Relaxed structures from a DFT study of B on C's site at the Si core of the 90° Shockley partial in SiC (F-43m)

They can include metastable forms and reference structures, such as a clean host or a free molecule. Learned potentials proposed many of the starting structures, and made any amorphous part.

The defect in the dipole's cell (BC287Si288, charge +1), relaxed in r2SCAN:
576
Lattice="15.0888 -15.1411 0.0158 16.9147 15.1411 -0.0209 0 0 12.3218" pbc="T T T"
C 12.054 -10.416 0.01
Si 13.834 -9.777 0.009
C 8.446 -7.894 0.021
C 13.823 -7.882 0.006
Si 15.606 -7.253 0.006
C 15.645 -5.362 0.005
C 20.927 -5.381 0.006
Si 22.7 -4.785 0.022
Si 6.605 -4.703 0.01
Si 12.091 -4.72 0.004
Si 17.432 -4.734 0.003
C 22.752 -2.901 0.023
C 27.844 -2.917 0.006
C 6.522 -2.809 0.037
C 12.202 -2.823 0.008
C 17.537 -2.844 0
Si 2.868 -2.204 0.01
Si 14.035 -2.202 0.006
C 2.622 -0.308 0.025
C 14.286 -0.314 0.006
Si 0.807 0.325 -0.002
Si 6.035 0.377 0.027
C 16.274 2.212 -0.002
C 27.269 2.156 0.004
Si 18.08 2.844 -0.006
Si 29.043 2.83 -0.008
Si 12.824 2.902 -0.002
C 18.152 4.734 0
C 23.549 4.679 0.028
C 12.862 4.764 0.005
Si 25.353 5.325 0.006
Si 14.629 5.38 0.002
Si 19.951 5.355 0.003
C 9.339 7.243 -0.002
C 14.634 7.255 0.005
C 19.966 7.253 0.001
Si 11.104 7.855 0.019
Si 16.4 7.888 -0.001
Si 21.757 7.886 0.004
C 11.081 9.715 0.047
C 16.361 9.775 -0.005
C 21.731 9.788 -0.004
Si 12.827 10.356 0.005
Si 18.127 10.408 -0.009
C 18.023 12.3 -0.012
Si 14.47 12.907 -0.019
Si 10.931 0.503 0.11
Si 23.544 2.755 0.064
Si 24.523 -2.323 0.169
C 25.056 -0.5 0.605
Si 8.783 0.511 1.19
C 26.59 -0.494 1.315
C 13.054 -12.935 1.545
Si 14.813 -12.293 1.549
C 14.738 -10.405 1.548
C 20.03 -10.364 1.533
Si 16.503 -9.767 1.547
C 11.132 -7.89 1.548
C 16.491 -7.883 1.545
C 21.776 -7.881 1.539
Si 12.929 -7.256 1.548
Si 18.26 -7.249 1.544
C 12.969 -5.354 1.549
C 18.292 -5.368 1.543
C 7.552 -5.305 1.55
Si 20.067 -4.752 1.545
Si 9.367 -4.673 1.512
Si 14.773 -4.732 1.547
C 20.149 -2.869 1.539
C 14.881 -2.837 1.549
C 9.407 -2.736 1.459
Si 11.326 -2.167 1.527
Si 16.698 -2.206 1.539
C 22.17 -0.382 1.488
C 16.933 -0.318 1.525
Si 18.761 0.312 1.497
Si 30.173 0.313 1.509
C 3.26 2.232 1.533
C 13.64 2.223 1.54
C 18.958 2.199 1.527
C 8.446 2.317 1.471
Si 20.795 2.805 1.532
Si 4.978 2.913 1.515
Si 15.425 2.854 1.539
Si 10.2 2.951 1.529
C 15.492 4.738 1.541
C 20.845 4.709 1.542
C 26.245 4.661 1.54
C 10.217 4.794 1.539
Si 6.694 5.407 1.51
Si 11.989 5.384 1.545
Si 17.275 5.37 1.54
C 17.289 7.26 1.54
C 22.667 7.25 1.549
Si 13.748 7.875 1.546
Si 19.072 7.89 1.539
C 13.712 9.75 1.548
C 19.04 9.787 1.535
Si 15.462 10.395 1.536
Si 20.822 10.427 1.533
C 15.368 12.281 1.524
Si 17.107 12.928 1.523
C 16.893 14.821 1.516
Si 11.131 -9.807 1.552
Si 23.546 -7.29 1.55
Si 7.547 -7.239 1.559
C 23.542 -5.445 1.559
Si 25.291 -4.836 1.625
C 3.823 -2.814 1.556
Si 21.924 -2.272 1.553
Si 26.964 -2.329 1.553
Si 5.612 -2.161 1.572
C 5.333 -0.264 1.611
C 11.721 -0.296 1.586
Si 3.468 0.347 1.56
Si 13.492 0.338 1.554
Si 26.269 2.725 1.551
Si 22.654 5.327 1.566
C 11.987 7.244 1.556
C 25.262 -2.995 1.714
C 24.383 2.105 1.656
Si 23.919 0.232 1.868
C 9.084 -0.279 2.929
Si 8.589 -2.125 3.032
C 29.279 -0.337 3.009
Si 21.34 0.269 3.018
Si 27.401 0.264 2.961
Si 7.578 2.955 3.02
C 7.579 4.801 3.046
C 15.716 -12.925 3.088
Si 17.461 -12.28 3.09
C 12.051 -10.424 3.088
C 17.394 -10.399 3.086
Si 13.833 -9.782 3.087
Si 19.146 -9.755 3.081
C 8.444 -7.89 3.096
C 13.825 -7.887 3.086
C 19.131 -7.886 3.083
Si 15.607 -7.255 3.085
Si 20.894 -7.271 3.081
Si 10.237 -7.237 3.085
C 15.647 -5.366 3.084
C 20.903 -5.416 3.085
C 10.259 -5.306 3.074
Si 22.669 -4.844 3.092
Si 12.081 -4.71 3.087
Si 17.432 -4.735 3.083
Si 6.655 -4.65 3.093
C 22.675 -3.02 3.089
C 27.846 -2.903 3.101
C 12.163 -2.806 3.094
C 17.536 -2.848 3.08
C 6.647 -2.673 3.091
Si 2.867 -2.204 3.087
Si 14.023 -2.197 3.088
Si 19.326 -2.224 3.077
C 2.63 -0.308 3.087
C 14.283 -0.309 3.104
C 19.544 -0.335 3.055
Si 0.82 0.325 3.07
Si 16.102 0.326 3.08
Si 10.864 0.358 3.098
C 11.013 2.241 3.064
C 16.28 2.212 3.076
C 21.657 2.156 3.095
C 27.244 2.161 3.063
C 5.826 2.347 3.067
Si 18.087 2.843 3.072
Si 29.032 2.819 3.059
Si 12.791 2.862 3.076
C 12.844 4.737 3.083
C 18.157 4.735 3.077
C 23.546 4.679 3.128
Si 25.353 5.323 3.086
Si 9.342 5.405 3.075
Si 14.619 5.367 3.081
Si 19.957 5.358 3.081
C 14.628 7.246 3.084
C 9.337 7.253 3.083
C 19.976 7.264 3.079
Si 11.107 7.85 3.102
Si 16.397 7.884 3.08
Si 21.773 7.902 3.085
C 11.09 9.7 3.129
C 16.359 9.771 3.076
C 21.763 9.828 3.075
Si 12.826 10.359 3.093
Si 18.125 10.405 3.073
C 18.025 12.297 3.063
Si 14.462 12.916 3.054
Si 5.988 0.505 3.187
Si 23.533 2.756 3.185
Si 24.356 -2.347 3.266
C 23.843 -0.514 3.73
Si 8.123 0.519 4.286
C 22.303 -0.503 4.403
C 26.734 -0.382 4.546
C 13.039 -12.939 4.621
Si 14.806 -12.298 4.626
C 14.734 -10.409 4.628
C 20.03 -10.362 4.629
Si 11.149 -9.784 4.629
Si 16.501 -9.771 4.626
C 11.142 -7.876 4.623
C 16.488 -7.886 4.626
C 21.778 -7.879 4.622
Si 12.935 -7.25 4.625
Si 18.257 -7.253 4.623
Si 23.546 -7.28 4.638
Si 7.546 -7.24 4.637
C 12.973 -5.353 4.622
C 18.287 -5.375 4.624
C 23.544 -5.428 4.645
C 7.552 -5.308 4.632
Si 20.061 -4.766 4.623
Si 9.364 -4.674 4.627
Si 14.775 -4.731 4.623
C 20.135 -2.893 4.62
C 3.809 -2.828 4.62
C 14.885 -2.84 4.622
C 9.402 -2.737 4.626
Si 21.907 -2.329 4.611
Si 26.958 -2.272 4.631
Si 5.588 -2.166 4.621
Si 16.698 -2.206 4.619
C 16.93 -0.319 4.618
Si 3.42 0.345 4.638
Si 13.444 0.344 4.643
Si 18.74 0.316 4.601
Si 30.15 0.31 4.568
C 3.257 2.233 4.619
C 13.632 2.223 4.62
C 18.945 2.205 4.615
C 8.436 2.321 4.558
Si 20.775 2.82 4.62
Si 26.34 2.804 4.636
Si 4.978 2.917 4.622
Si 10.194 2.913 4.597
Si 15.424 2.851 4.616
C 15.491 4.736 4.62
C 20.838 4.719 4.626
C 26.281 4.706 4.62
C 10.213 4.771 4.61
Si 22.648 5.339 4.649
Si 6.697 5.407 4.597
Si 11.984 5.376 4.625
Si 17.275 5.367 4.619
C 11.985 7.237 4.638
C 17.289 7.256 4.619
C 22.664 7.257 4.63
Si 13.747 7.869 4.626
Si 19.071 7.886 4.62
C 13.715 9.742 4.627
C 19.038 9.782 4.613
Si 15.461 10.396 4.614
Si 20.818 10.419 4.615
C 15.366 12.286 4.599
Si 17.106 12.929 4.599
C 16.888 14.824 4.58
Si 25.3 -4.825 4.683
C 25.277 -2.974 4.739
Si 11.294 -2.167 4.651
C 5.198 -0.287 4.673
C 11.574 -0.274 4.688
C 24.557 2.14 4.74
Si 24.988 0.258 4.952
C 7.825 -0.288 6.011
Si 21.512 0.26 6.047
C 6.523 -2.808 6.136
Si 8.323 -2.161 6.115
C 19.63 -0.339 6.101
C 29.362 -0.34 6.124
Si 27.566 0.263 6.08
C 21.688 2.156 6.136
C 5.873 2.264 6.144
Si 7.583 2.944 6.109
C 7.578 4.793 6.131
Si 9.343 5.393 6.149
C 18.023 12.3 6.139
Si 14.47 12.907 6.142
C 15.709 -12.925 6.167
Si 17.454 -12.277 6.171
C 12.054 -10.416 6.171
C 17.394 -10.394 6.167
Si 13.834 -9.777 6.17
Si 19.145 -9.74 6.164
C 8.446 -7.893 6.174
C 13.823 -7.883 6.167
C 19.137 -7.869 6.164
Si 15.606 -7.253 6.167
Si 20.906 -7.252 6.163
Si 10.24 -7.246 6.165
C 15.645 -5.362 6.166
C 20.927 -5.381 6.167
C 10.275 -5.331 6.152
Si 22.7 -4.785 6.183
Si 6.605 -4.703 6.175
Si 12.091 -4.72 6.162
Si 17.432 -4.734 6.164
C 22.752 -2.901 6.184
C 27.844 -2.917 6.167
C 12.201 -2.823 6.159
C 17.537 -2.844 6.161
Si 2.868 -2.204 6.168
Si 14.034 -2.203 6.161
Si 19.337 -2.221 6.152
C 2.621 -0.309 6.179
C 14.285 -0.314 6.163
Si 0.807 0.325 6.156
Si 16.092 0.325 6.152
Si 6.033 0.377 6.188
C 16.274 2.212 6.158
C 27.269 2.156 6.165
C 11.059 2.342 6.154
Si 18.08 2.844 6.154
Si 23.544 2.755 6.225
Si 29.043 2.83 6.153
Si 12.825 2.902 6.159
C 18.151 4.734 6.161
C 23.549 4.679 6.188
C 12.862 4.764 6.165
Si 25.353 5.326 6.163
Si 14.629 5.38 6.162
Si 19.951 5.355 6.165
C 9.339 7.243 6.159
C 14.634 7.255 6.166
C 19.966 7.253 6.163
Si 11.104 7.855 6.18
Si 16.4 7.888 6.16
Si 21.757 7.886 6.169
C 11.081 9.715 6.208
C 16.361 9.775 6.155
C 21.732 9.789 6.158
Si 12.827 10.356 6.165
Si 18.127 10.408 6.154
Si 24.523 -2.323 6.33
Si 10.936 0.504 6.269
C 25.056 -0.5 6.766
Si 8.783 0.515 7.374
C 26.59 -0.494 7.476
C 9.442 -2.73 7.61
C 22.17 -0.382 7.649
C 8.447 2.321 7.633
C 13.053 -12.935 7.706
Si 14.812 -12.293 7.709
C 14.738 -10.405 7.709
C 20.03 -10.368 7.694
Si 11.13 -9.805 7.712
Si 16.503 -9.767 7.707
C 11.131 -7.888 7.708
C 16.491 -7.882 7.706
C 21.776 -7.882 7.701
Si 12.928 -7.255 7.709
Si 23.546 -7.291 7.712
Si 7.548 -7.239 7.715
Si 18.26 -7.249 7.705
C 12.967 -5.353 7.708
C 18.292 -5.368 7.704
C 23.542 -5.445 7.72
C 7.558 -5.324 7.697
Si 20.067 -4.752 7.706
Si 9.365 -4.668 7.673
Si 14.771 -4.731 7.707
C 20.149 -2.869 7.7
C 3.8 -2.815 7.701
C 14.879 -2.836 7.707
Si 21.924 -2.272 7.714
Si 26.965 -2.329 7.715
Si 5.591 -2.152 7.71
Si 11.33 -2.168 7.682
Si 16.696 -2.206 7.699
C 11.724 -0.293 7.743
C 16.932 -0.318 7.685
C 5.3 -0.244 7.75
Si 13.495 0.341 7.712
Si 18.761 0.312 7.658
Si 30.174 0.313 7.669
Si 3.459 0.355 7.715
C 3.254 2.237 7.693
C 13.642 2.225 7.7
C 18.957 2.199 7.688
Si 26.269 2.726 7.712
Si 20.795 2.804 7.693
Si 4.978 2.907 7.677
Si 15.427 2.855 7.699
Si 10.202 2.953 7.693
C 15.493 4.738 7.702
C 20.845 4.707 7.703
C 26.244 4.663 7.699
C 10.217 4.796 7.7
Si 22.654 5.327 7.728
Si 6.694 5.406 7.672
Si 11.989 5.385 7.706
Si 17.275 5.37 7.701
C 11.987 7.244 7.717
C 22.667 7.247 7.71
C 17.288 7.259 7.701
Si 13.748 7.875 7.708
Si 19.071 7.889 7.702
C 13.713 9.75 7.708
C 19.038 9.785 7.695
Si 15.463 10.396 7.696
Si 20.822 10.428 7.701
C 15.37 12.281 7.683
Si 17.109 12.928 7.682
C 16.894 14.822 7.675
Si 25.291 -4.837 7.786
C 24.383 2.106 7.816
C 25.263 -2.995 7.875
Si 23.919 0.232 8.029
C 9.13 -0.257 9.096
Si 27.401 0.265 9.122
C 15.714 -12.925 9.249
C 12.051 -10.423 9.249
C 17.393 -10.397 9.247
Si 13.832 -9.781 9.248
Si 19.146 -9.757 9.243
C 13.823 -7.886 9.247
C 19.132 -7.887 9.244
Si 15.606 -7.255 9.246
Si 20.894 -7.271 9.242
Si 10.234 -7.234 9.246
C 15.645 -5.365 9.245
C 20.903 -5.416 9.246
C 10.258 -5.305 9.235
Si 12.079 -4.707 9.247
Si 17.431 -4.735 9.244
C 22.675 -3.02 9.25
C 17.534 -2.847 9.241
Si 2.869 -2.203 9.248
Si 14.021 -2.197 9.249
Si 19.325 -2.223 9.238
Si 8.621 -2.108 9.194
C 2.628 -0.304 9.248
C 19.543 -0.335 9.216
C 29.281 -0.337 9.17
Si 0.82 0.326 9.231
Si 16.102 0.326 9.241
Si 21.34 0.269 9.179
C 16.28 2.212 9.237
C 27.244 2.162 9.224
C 5.825 2.333 9.227
C 11.023 2.251 9.225
Si 18.086 2.842 9.233
Si 29.032 2.819 9.22
Si 12.796 2.867 9.239
Si 7.575 2.951 9.184
C 12.847 4.741 9.244
C 18.155 4.733 9.238
C 7.578 4.799 9.208
Si 25.352 5.325 9.247
Si 9.341 5.403 9.236
Si 14.621 5.368 9.242
Si 19.955 5.356 9.242
C 14.628 7.247 9.245
C 9.337 7.252 9.244
C 19.972 7.257 9.24
Si 16.397 7.884 9.241
Si 21.768 7.9 9.246
C 16.359 9.771 9.237
C 21.753 9.809 9.236
Si 18.125 10.406 9.234
C 18.023 12.298 9.224
Si 14.465 12.916 9.215
Si 17.457 -12.277 9.251
C 8.443 -7.891 9.257
Si 22.669 -4.845 9.253
Si 6.66 -4.65 9.256
C 27.848 -2.903 9.262
C 12.166 -2.803 9.254
B 6.678 -2.64 9.257
C 14.283 -0.309 9.264
Si 10.883 0.371 9.263
Si 5.976 0.476 9.342
C 21.656 2.155 9.256
Si 23.533 2.757 9.346
C 23.545 4.678 9.289
Si 11.107 7.85 9.263
C 11.09 9.7 9.29
Si 12.827 10.359 9.254
Si 24.356 -2.347 9.427
C 23.843 -0.514 9.891
Si 8.127 0.506 10.434
C 22.303 -0.503 10.564
C 26.734 -0.381 10.707
Si 30.151 0.31 10.73
C 8.434 2.315 10.718
C 16.889 14.824 10.743
C 13.038 -12.939 10.782
Si 14.805 -12.298 10.787
C 14.734 -10.408 10.789
C 20.03 -10.366 10.79
Si 11.148 -9.783 10.79
Si 16.5 -9.77 10.788
C 11.141 -7.875 10.785
C 16.488 -7.885 10.787
C 21.778 -7.88 10.783
Si 18.257 -7.253 10.784
Si 23.546 -7.281 10.799
Si 7.548 -7.241 10.803
Si 12.933 -7.249 10.786
C 12.972 -5.351 10.783
C 18.287 -5.375 10.785
C 23.544 -5.428 10.805
C 7.559 -5.329 10.807
Si 20.06 -4.766 10.784
Si 25.301 -4.825 10.844
Si 9.364 -4.67 10.789
Si 14.774 -4.731 10.785
C 20.135 -2.893 10.781
C 3.788 -2.826 10.798
C 14.883 -2.839 10.784
C 9.439 -2.733 10.798
Si 21.906 -2.329 10.772
Si 26.959 -2.272 10.792
Si 5.569 -2.153 10.805
Si 11.302 -2.167 10.819
Si 16.696 -2.206 10.781
C 16.929 -0.318 10.78
Si 13.446 0.344 10.806
Si 18.739 0.316 10.762
Si 3.413 0.355 10.802
C 3.25 2.24 10.78
C 13.635 2.224 10.782
C 18.945 2.204 10.777
Si 20.775 2.819 10.781
Si 26.339 2.806 10.797
Si 4.978 2.91 10.781
Si 10.193 2.911 10.758
Si 15.425 2.851 10.778
C 15.491 4.736 10.782
C 20.838 4.718 10.787
C 26.28 4.708 10.782
C 10.213 4.77 10.771
Si 22.647 5.339 10.809
Si 6.696 5.405 10.758
Si 11.984 5.376 10.786
Si 17.275 5.367 10.779
C 11.985 7.237 10.799
C 17.288 7.256 10.78
C 22.664 7.253 10.791
Si 13.748 7.869 10.787
Si 19.07 7.886 10.779
C 13.715 9.742 10.788
C 19.035 9.78 10.774
Si 15.462 10.396 10.776
Si 20.819 10.421 10.77
C 15.368 12.286 10.762
Si 17.109 12.93 10.762
C 25.277 -2.974 10.9
C 5.175 -0.263 10.854
C 11.587 -0.272 10.853
C 24.557 2.14 10.901
Si 24.988 0.259 11.113
C 7.818 -0.291 12.156
Si 21.512 0.26 12.208
Si 27.566 0.263 12.241
C 15.709 -12.925 12.33
Si 17.454 -12.277 12.332
C 17.394 -10.394 12.329
Si 19.145 -9.74 12.323
C 19.137 -7.869 12.324
Si 20.905 -7.252 12.324
Si 10.241 -7.246 12.328
C 10.276 -5.332 12.317
Si 8.319 -2.161 12.257
Si 19.336 -2.221 12.313
C 19.629 -0.339 12.262
C 29.362 -0.34 12.286
Si 16.092 0.325 12.314
C 21.688 2.156 12.298
C 5.873 2.264 12.311
C 11.06 2.342 12.315
Si 7.583 2.942 12.269
C 7.578 4.792 12.292
Si 9.343 5.393 12.31
